## ordered Si0.5Ge0.375Sn0.125 (#8)
GGA-PBE results
density of states within about 0.4 eV of the Fermi level: 0.104 states/eV per atom

## NbMoAs2 (#164), neutral As-site vacancy (V_As) (site 2 of 2), 32-atom cell
GGA-PBE results
density of states within about 0.4 eV of the Fermi level: 0.565 states/eV per atom

## ordered Ta0.5Nb1.5CN (#25), substitutional O on the N site (O_N) (next to 6 Nb), 12.5% O
r2SCAN meta-GGA results
density of states within about 0.4 eV of the Fermi level: 0.484 states/eV per atom

## Cu2TlTe2 (#139), substitutional Li on the Cu site (Li_Cu), 1 in 10
GGA-PBE results
density of states within about 0.4 eV of the Fermi level: 0.393 states/eV per atom

## TaAsCl (#187), substitutional S on the Cl site (S_Cl), 1 in 8
DFT-LDA results
density of states within about 0.4 eV of the Fermi level: 0.462 states/eV per atom

## 1T-platinum ditelluride
PBE+D3(BJ) results
remark: doubtful
density of states within about 0.4 eV of the Fermi level: 0.388 states/eV per atom

## fluorite-type platinum dialuminide, substitutional Si on the Al site (Si_Al), 1 in 16
GGA-PBE results
density of states within about 0.4 eV of the Fermi level: 0.386 states/eV per atom

## Hf2TiN3 (#139), neutral Hf-site vacancy (V_Hf), 30-atom cell
GGA-PBEsol results
density of states within about 0.4 eV of the Fermi level: 0.283 states/eV per atom

## NbSi2C3 (#156)
r2SCAN meta-GGA results
density of states within about 0.4 eV of the Fermi level: 0.339 states/eV per atom

## C40 VSi2 (P6422), Ti substituting for V, 11.1% Ti
r2SCAN meta-GGA results
density of states within about 0.4 eV of the Fermi level: 0.410 states/eV per atom

## Sc6In2CN (#225), substitutional Cd on the In site (Cd_In), 1 in 8
r2SCAN meta-GGA results
density of states within about 0.4 eV of the Fermi level: 0.298 states/eV per atom

## Zr2Ir (#140), substitutional Cu on the Ir site (Cu_Ir), 1 in 8
DFT-LDA results
density of states within about 0.4 eV of the Fermi level: 1.156 states/eV per atom

## Zr4WC5 (#166)
DFT-LDA results
density of states within about 0.4 eV of the Fermi level: 0.248 states/eV per atom

## NbMoSe4 (P-6m2), Ta substituting for Mo, 1 in 4
PBE+D3(BJ) results
density of states within about 0.4 eV of the Fermi level: 0.508 states/eV per atom

## PtCuAl4 (#97), substitutional In on the Al site (In_Al), 6.25% In
GGA-PBE results
density of states within about 0.4 eV of the Fermi level: 0.375 states/eV per atom

## Ta5TiC6 (#65)
r2SCAN meta-GGA results
remark: doubtful
density of states within about 0.4 eV of the Fermi level: 0.290 states/eV per atom